Computed values

Q: What does MACE-MPA-0 (machine-learned potential) give for PbGe3 [P-6m2] (cell parameters taken from SnGe3)?
A: The wavenumber of the lowest-lying optical phonon at the Brillouin zone centre (negative if imaginary) is 19.04 cm^-1.

Q: What does MACE-MPA-0 (machine-learned potential) give for YInGa2O6 [P-3m1]?
A: The wavenumber of the lowest-lying optical phonon at the Brillouin zone centre (negative if imaginary) is 90.40 cm^-1.

Q: What does PBEsol give for cubic Laves phase LuAl2?
A: The wavenumber of the lowest-lying optical phonon at the Brillouin zone centre (negative if imaginary) is 110.3 cm^-1.

Q: What does PET-MAD-S 1.6 (machine-learned potential) give for YSc4N5 [I4/m] (+2% equibiaxial strain in (110), other strain components zero)?
A: The wavenumber of the lowest-lying optical phonon at the Brillouin zone centre (negative if imaginary) is 185.2 cm^-1.

Q: What does PBE give for TaNb2P3 [P-6m2]?
A: The wavenumber of the lowest-lying optical phonon at the Brillouin zone centre (negative if imaginary) is 141.4 cm^-1.

Q: What does PBEsol give for ScTaO4 [P-1] (+0.5% uniaxial strain parallel to [100])?
A: The wavenumber of the lowest-lying optical phonon at the Brillouin zone centre (negative if imaginary) is 126.6 cm^-1, the relative permittivity εr (electronic contribution, averaged over directions) is 5.468 and the polarization-averaged long-wavelength refractive index is 2.338.

Q: What does non-SCC DFTB (tight binding) give for B1 SiC (+3% equibiaxial strain in (001))?
A: The wavenumber of the lowest-lying optical phonon at the Brillouin zone centre (negative if imaginary) is 499.8 cm^-1.

Q: What does PET-MAD-S 1.6 (machine-learned potential) give for CsLiNb2Se6 [R32]?
A: The wavenumber of the lowest-lying optical phonon at the Brillouin zone centre (negative if imaginary) is -107.5 cm^-1.